Calculated properties

With r2SCAN molecular dynamics, we obtain for the recoil ejection of HfF from the surface of reconstructed F-terminated amorphous HfO2 (17.19 eV recoil of HfF as a whole along the outward surface normal, 2 Hf-O and 3 Hf-F bonds to the surface, Hf 1.90 Å below the highest atom, 1.19 nm² cell, 0 K, single trajectory, departing fragment = kicked atoms plus any ligands still attached, minus any atoms that broke away) (remark: a learned potential made the glass) a magnetic moment within the departing fragment's atomic spheres at 168.64 fs of 0.00 Bohr magnetons and a magnetic moment within the departing fragment's atomic spheres at 215.41 fs of 0.00 Bohr magnetons.